Calculated properties

| crystal | space group | system | theory | remark | result |
|---|---|---|---|---|---|
| GaAlAs2 (P-4m2) with Cd on 6.25% of the Ga sites (6.8×10²⁰ cm⁻³) | - | ordered alloy, periodic array of neutral dopants, at the undoped r2SCAN lattice, no spin-orbit coupling | r²SCAN | not checked against measurements | doping-induced valence band edge shift (aligned at the host cores) 0.107 eV; retained spectral weight at the valence band maximum (VBM) 92 %; Cd contribution to the valence band maximum 3.4 %; ΔEC on doping (host-core aligned) 0.072 eV; spectral weight retained by the conduction band edge 87 %; cadmium character of the conduction band edge 0.4 % |
| non-crystalline In-Zn oxide of metal composition In:Zn = 2:1 | - | Zn atom (bonded to 5 O; to 4 O without the defect; 3.13 Å from the defect) at interstitial H (charge -1; as a hydroxyl; nearest metals Zn at 2.4 Å, Zn at 2.6 Å, In at 2.7 Å, In at 2.8 Å and In at 2.8 Å) | r²SCAN | not checked against measurements; a learned potential made the glass; it may ionize in a larger cell; metals trap two of the electrons, and in HSE06 such forms are almost never as stable as charge +1; without the cell's charged background, about 0.2 eV higher per unit of positive charge; with the core hole its sign may differ | initial-state ΔBE(Zn 1s) vs. the Zn mean in the defect-free film 0.03 eV; Zn 1s binding energy shift in the initial-state approximation, relative to the same atom without the defect -0.50 eV |
| SiO2 on 4H-SiC(11-20) | - | Si atom (bonded to 3 O at 1.62 to 1.64 Å and 1 Si at 2.52 Å; 1.4 Å from the defect's centre; 3.1 Å into the amorphous SiO2 from the interface) at an O vacancy (charge 0; 2.2 Å into the amorphous SiO2 from the interface) in a stack | HSE | one small model of the interface | q_IAO(Si) in the ground state 1.44 e |
| Si0.5Ge0.5(100), with OH on each dimer's Si and H on its Ge, on alternate sides of the row | - | band of the rock of CH3 bonded to Si (the highest in wavenumber of 3 such; 3 modes per cell) at the reacting site after the step O-H* + SiMe3(NMe2) → O-SiMe3* + HNMe2, 1.2 nm² cell | r²SCAN+rVV10 | not checked against measurements; one random arrangement of the alloy; the product may have lower forms | IR band intensity per simulation cell (electric field along the surface normal) 51 km/mol |
| adsorbed CO on the Si-terminated (111) surface of NiSi2 at a preadsorbed Si coverage of 15.6 atoms nm⁻² | - | slab cell with a surface area of 1.15 nm² | rev-vdW-DF2 | - | carbon–oxygen bond length in the adsorbate 1.14 Å |
| atomic sulfur occupying a subsurface interstice of aluminum/ruthenium-terminated RuAl(110) | - | S areal density 1.3 nm⁻², energetically preferred site between 2.15 and 4.3 Å deep | BEEF-vdW on rescaled rev-vdW-DF2 geometries | the same calculation in rev-vdW-DF2 missed its lab check on pure metals; metastable, as a structure with a displaced host atom lies lower | E_abs (S reference: H2S(g) − H2(g), exothermic if < 0) 2.45 eV; ΔE relative to on-surface S 4.44 eV |
| rutile TiO2 | P42/mnm | Hg on Ti's site, charge -1, spin 1/2, about Ci symmetry, nucleus: O with 3 Ti at 1.93 to 1.99 Å, 4.59 Å from the atom with the most spin, mean of 4 alike | DD-PBE0 on HSE06 geometries | this charge is never the stable one | Fermi contact hyperfine coupling a_iso of ¹⁷O -1.76 MHz; ¹⁷O anisotropic hfi parameter (A∥ − a)/2 -2.38 MHz; electric quadrupole interaction constant eQV_zz/h of O-17 1.49 MHz; site spin magnetisation (Voronoi-cell integration) 0.014 electrons |
| Ga2O3 in the amorphous state | - | O atom (bonded to 3 Ga; 2.84 Å from the defect) at an O vacancy holding one H (charge -1; as H on metal; the missing O was bonded to 3 Ga; nearest metals Ga at 1.6 Å, Ga at 1.9 Å, Ga at 2.1 Å, Ga at 3.2 Å and Ga at 3.4 Å) | HSE06 on r²SCAN geometries | such values missed their lab check; a learned potential made the glass; metals trap two of the electrons | ¹⁷O NMR quadrupolar coupling parameter C_Q 5.89 MHz |
| gaseous HfCp2(OMe)2 | - | name: bis(cyclopentadienyl)dimethoxohafnium | binary-encounter-Bethe (BEB) theory on G0W0 levels//ωB97X-D3(BJ) | not checked against measurements | total electron ionization (EI) cross-section maximum 39.0 Å²; electron energy at which the ionization cross section peaks 74 eV |
| reaction TiF4* → TiF3* + F* on Al-terminated γ-TiAl(110) precovered with 8.8 CH3 per nm² | - | slab cell with a surface area of 1.37 nm² | rev-vdW-DF2 | this method missed its lab check on clean surfaces' barriers; the layer has a lower arrangement that the search missed; the barrier may be too high, as the path starts above the reactants' lowest state; the surface itself rearranges; the layer rearranges into a higher form than its reference, and a lower one may exist; the search may have missed a lower arrangement of the layer; may include a further rebuilding of the surface; the layer is metastable | coverage-induced shift of the transition-state energy from its clean-surface value, both relative to the gas phase 1.03 eV |
| amorphous In-Ga-Zn oxide (In:Ga:Zn = 2:1:2) | - | O atom (bonded to 1 In and 2 Ga; 2.99 Å from the defect) at an O vacancy (charge 0; the missing O was bonded to 2 In and 1 Zn; nearest metals In at 1.7 Å, In at 1.9 Å, Zn at 2.0 Å, Zn at 2.9 Å and Ga at 3.6 Å) | HSE06 on r²SCAN geometries | such values missed their lab check; a learned potential made the glass | ¹⁷O NMR quadrupolar coupling parameter C_Q 4.45 MHz |
| aqueous SiF3-CH2Si(OH)3 + F⁻ reaction (Si-C cleavage, SiC or SiCO cluster model) | - | extra explicit waters: 3, etchant: 1 M, mechanism: associative | ωB97M-V/SMD//B3LYP-D4 | this method missed its lab check | relative electronic energy of the product complex (separated reactants set to zero) -197.9 kJ/mol |
| amorphous In-Ga-Zn oxide (In:Ga:Zn = 2:1:1) | - | O atom (bonded to 3 In and 1 Ga; 2.55 Å from the defect) at an O vacancy holding one H (charge -1; as H on metal; the missing O was bonded to 1 In, 2 Ga and 1 Zn; nearest metals Ga at 1.6 Å, Ga at 1.6 Å, Zn at 2.1 Å, In at 2.1 Å and In at 3.7 Å) | r²SCAN | not checked against measurements; a learned potential made the glass; it may ionize in a larger cell; metals trap two of the electrons, and in HSE06 such forms are almost never as stable as charge +1; without the cell's charged background, about 0.2 eV higher per unit of positive charge; with the core hole its sign may differ | initial-state ΔBE(O 1s) vs. the O mean in the defect-free film 0.04 eV; O 1s binding energy shift in the initial-state approximation, relative to the same atom without the defect 0.05 eV |
| SiH3Cl* → SiH3* + Cl* step on Co/Si-terminated CoSi(100) carrying 1.3 preadsorbed N,N'-diisopropylacetamidinate (iPr-amd) ligands per nm² | - | 1.56 nm² cell, iPr-amd: N,N'-diisopropylacetamidinate | RPBE//rev-vdW-DF2 | not checked against measurements; it may split as it lands | reaction energy at infinite separation of the adsorbed species -0.30 eV |
| cubic indium sesquioxide | - | indium-site lead (Pb_In), In site with C2 symmetry, charge state +1, free-carrier scattering neglected | HSE06 (partly with r²SCAN force constants) + T-matrix and Boltzmann transport | the same calculation in r2SCAN missed its lab check on dopants that give free carriers; the defect's scattering is probably a little low | concentration of defects at which the phonon thermal conductivity at room temperature falls by 10% 1.5e+20 cm^-3 |
| non-crystalline Ga-Zn oxide of metal composition Ga:Zn = 5:1 | - | O atom (bonded to 3 Ga at 1.89 to 1.94 Å), defect-free, melt-quenched sample 7 | LAK on r²SCAN geometries | such values missed their lab check; a learned potential made the glass | ¹⁷O NMR quadrupolar coupling parameter C_Q 6.62 MHz |